{"compound": "LN-type ZnTiO₃", "method": "r²SCAN", "G [GPa]": 79, "E [GPa]": 208}